DFT results

At the PBEsol+DMFT level, Mg substituting for Mn in MnPd5S in P4/mmm (1 in 4) shows a maximum dynamically screened moment of a d shell in the paramagnetic state of 4.305 μ_B and a largest unscreened (instantaneous) d-shell local moment of 4.362 μ_B.